Calculated properties

When a neutral Te vacancy (VTe) (6-fold site) in a sheet of dibismuth tritelluride (35-atom cell, Bi-rich) is calculated with PBEsol, the formation enthalpy is 1.5 eV.

We ran PBE on a neutral Ag vacancy in cubic Ag2O in Pn-3m (24-atom cell, Ag-rich) (remark: doubtful: it includes the strain energy of another functional's geometry) and found that its formation enthalpy is 0.1 eV.

When a neutral Mg vacancy (VMg) (site 1 of 2) in MgZn2O3 in Cm (36-atom cell, from the pure elements) is calculated with MACE-MPA-0 (machine-learned potential), the formation enthalpy is 6.6 eV.

When a neutral Si vacancy (VSi) (site 10 of 11) in Ge3Si11 in Cm (56-atom cell, Ge-rich) is calculated with PW91 (remark: doubtful: it includes the strain energy of another functional's geometry), the formation enthalpy is 3.3 eV.

We ran SevenNet-l3i5 (machine-learned potential) on a neutral Cd vacancy (VCd) in MgCd2O3 in P-3m1 (24-atom cell, from the pure elements) and found that its formation enthalpy is 3.4 eV.

We ran PBE on a neutral Ge-on-Sn antisite (site 3 of 3) in Sn3Ge4Si5 in P3m1 (36-atom cell, from the pure elements) and found that its formation enthalpy is -0.3 eV.

When a neutral Se vacancy (VSe) (site 2 of 2) in Cd2SeTe in P2 (24-atom cell, from the pure elements) is calculated with r²SCAN, the formation enthalpy is 3.1 eV.

When a neutral Si vacancy (VSi) (site 3 of 4) in ZrTiSi4 in Amm2 (54-atom cell, from the pure elements) is calculated with r²SCAN (remark: doubtful: it includes the strain energy of another functional's geometry), the formation enthalpy is 1.2 eV.

When a neutral Nb vacancy in NbMoTe4 in P-6m2 (24-atom cell, from the pure elements) is calculated with rev-vdW-DF2, the formation enthalpy is 2.3 eV.

When neutral Ti on the Ta site (TiTa) (site 2 of 2) in Ta3TiC4 in Cmmm (32-atom cell, from the pure elements) is calculated with PET-MAD-S 1.6 (machine-learned potential), the formation enthalpy is -0.9 eV.

When a neutral Si vacancy (VSi) in sinoite (disilicon dinitride oxide) (30-atom cell, from the pure elements) is calculated with PET-OMat-S (machine-learned potential), the formation enthalpy is 12.7 eV.

When neutral Cd on the Zn site (CdZn) (site 2 of 2) in Zn3CdAs8 in C222 (24-atom cell, from the pure elements) is calculated with PBE+D3(BJ) (remark: doubtful: it includes the strain energy of another functional's geometry), the formation enthalpy is 0.1 eV.

When a neutral W vacancy (VW) (site 1 of 3) in MoW3Te8 in Pm (24-atom cell, from the pure elements) is calculated with optB88-vdW (remark: doubtful: it includes the strain energy of another functional's geometry), the formation enthalpy is 1.2 eV.

When a neutral Te interstitial in trigonal Te in P3121 (27-atom cell, from the pure elements) is calculated with MACE-MPA-0+D3(BJ) (machine-learned potential) (remark: doubtful: it relaxed to a cell whose proportions differ from the given one's by over 8%), the formation enthalpy is 2.3 eV.

We ran LDA on neutral Se on the Sb site (SeSb) (site 3 of 3) in GeBiSb3Se7 in P3m1 (36-atom cell, from the pure elements) (remark: doubtful: it includes the strain energy of another functional's geometry) and found that its formation enthalpy is 1.7 eV.

We ran WC on a neutral Sn vacancy (VSn) in SnSiO4 in C222_1 (24-atom cell, from the pure elements) (remark: doubtful: it includes the strain energy of another functional's geometry) and found that its formation enthalpy is 10.6 eV.